Sc2NiIn2Sn4 (Cmmm) was studied in PBEsol (remark: without LO-TO splitting), where its top zone-centre optical mode equals 223 1/cm.

Se_S in Sc2BiS (R-3m) (1 in 7) was studied in LDA, where its N(E) within ~0.4 eV of E_F equals 0.524 states/eV per atom.

the Sr3Cu4Al2(110) surface (C2/m) (16.0 Å film) was studied in HISS, where its calculated band-gap energy equals 0.00 eV.

A free-standing 2D crystal of Hf2ZrTiSe8 (P2/m) (2 layers) was studied in rVV10, where its ionization energy equals 5.55 eV.